{"formula": "K3PuO4(OH)2·2H2O", "sg": "P21/c", "xc": "r2SCAN meta-GGA", "formation energy relative to the convex hull [meV/atom]": 0.0, "cohesive energy per atom [eV atom⁻¹]": 4.06, "density [g/cm³]": 3.79, "formation energy per atom including spin-orbit coupling [eV atom⁻¹]": -1.725}
{"formula": "MgPd2Sb", "sg": "P63/mmc", "xc": "r2SCAN meta-GGA", "volume-normalized absorption cross section of a small nanosphere in water (400–700 nm) [μm²/μm³]": 17, "volume-normalized absorption cross section of a small nanosphere in water (700–1350 nm) [μm²/μm³]": 7.8}